DFT results

We ran PBEsol on the band of the Si-O stretch of O bonded to Hf and Si (mixed with the antisymmetric Hf-O stretch of O bonded to Hf and Si; the lower in wavenumber of 2 such; one mode per cell) at the reacting site after the step Hf-O-H* + SiCl4 → Hf-O-SiCl3* + HCl (earlier: HfCl4 binds at O-H and loses Cl as HCl, then H2O replaces the grafted group's Cl with OH, releasing HCl (three times)) on Q³ α-cristobalite SiO₂(101) surface (4.9 SiOH nm⁻²) (1.6 nm² cell) (remark: such values missed their lab check in r2SCAN+rVV10; another conformer than in r2SCAN+rVV10; the product may have lower forms) and found that its ν̃_harm is 998 cm^-1.

We ran HSE06 on an Os_Hf center in monoclinic HfO₂ (charge +1, spin 3/2, about C1 symmetry, nucleus: O with 1 Os at 1.94 Å and 2 Hf at 2.11 Å, 1.94 Å from the atom with the most spin) and found that its p-projected spin magnetization within the atom's PAW sphere is 0.067 electrons.

When the reaction CH₃CH(CH₃)OH* → CH₃C(CH₃)OH* + H* on Ru(0001) precovered with 1.3 DMPD per nm² (1.59 nm² cell, dmpd: 2,4-dimethylpentadienyl) is calculated with r2SCAN+rVV10//rev-vdW-DF2 (remark: the same calculation in rev-vdW-DF2 missed its lab check on clean surfaces' barriers), the activation barrier relative to the adsorbed reactant is 0.78 eV.